According to GGA-PBEsol, Zn$_3$CdBe$_2$Se$_6$ (space group P3m1, No. 156) has a hole effective mass (harmonic mean over directions) of 0.462 m₀, a Voigt–Reuss–Hill shear modulus of 28.99 GPa, an E$_{Hill}$ of 75.67 GPa, a c$_{11}$ of 99.93 GPa and a c$_{12}$ of 45.63 GPa.
According to r²SCAN, Mg2ZnCd2O5 (space group Imm2) has a V/N of 13.4 A^3/atom.
At the r²SCAN level, PdNiGe2Si2 (space group R-3m) shows a heat of formation of -0.13 eV/atom.
According to GGA-PBEsol, silver orthothiophosphate (space group I$\bar{4}$2m, No. 121) has an electron band mass of 0.19 m₀.
According to r²SCAN, InTlNa$_2$I$_4$ (space group P2/m, No. 10) (remark: without LO-TO splitting) has a maximum zone-center phonon frequency (no LO-TO splitting) of 133 1/cm.
At the HSE level, Pd$_4$Zr$_3$As$_4$ (space group I$\bar{4}$2m, No. 121) shows a heat of formation of -0.93 eV/atom.
At the r²SCAN level, Al$_2$In$_3$P$_5$ (space group I$\bar{4}$m2, No. 119) shows a bulk modulus B of 77 GPa.
At the r²SCAN level, RuCu8 (space group I4/mmm) (at 3 GPa) shows a lattice parameter a of 7.611 Å, a unit-cell parameter c of 3.595 Å, a mass per unit volume of 9.719 g/cm^3, an average nearest-neighbor distance of 2.505 Å, a minimum distance from Ru to its nearest neighbors of 2.555 Å and a maximum distance from Ru to its first-shell neighbors of 2.561 Å.
According to r²SCAN, SnIn$_4$GeS$_2$ (space group I$\bar{4}$, No. 82) has a mass per unit volume of 5.042 g/cm^3, an average nearest-neighbor distance of 2.648 Å, a lattice parameter a of 6.120 Å, a unit-cell parameter c of 12.57 Å, a mean separation ⟨d⟩ between tin and its 4 closest neighbors of 2.756 Å and a mean separation ⟨d⟩ between germanium and its 4 closest neighbors of 2.620 Å.
At the rVV10 level, alpha-plumbous oxide (biaxially strained by +3% in the (110) plane, cell otherwise fixed) shows an E$_{strained}$ − E$_{unstrained}$ of 9.812 meV/atom and a half-trace of the in-plane stress tensor (compression negative) of 2.340 GPa.
According to GGA-PBEsol, AlZn$_3$ (space group I4/mmm, No. 139) has a V/N of 14.8 A^3/atom.
According to HSE06+D3(BJ), S3TeVW (space group P3m1) has a V/N of 18.0 A^3/atom.